First-principles data

tetragonal BaZrAs (P4/nmm) by r2SCAN+rVV10 -> states at the Fermi level 0.42 per eV per atom
monoclinic RbAg3Se2 (C2/m) by DFT-r2SCAN -> elastic constant (C44) 12.8 GPa, elastic constant (C55) 12.7 GPa, elastic constant (C66) 10.1 GPa, elastic constant (C15) -3.8 GPa, elastic constant (C25) 3.4 GPa, elastic constant (C35) 2.6 GPa
monoclinic Cs3La2SmS6 (C2/m) by r2SCAN+rVV10 -> formation energy -2.2 eV per atom
monoclinic ZnH4C4O4 (C2) by r2SCAN with spin–orbit coupling -> r2SCAN gap with the coupling 5.54 eV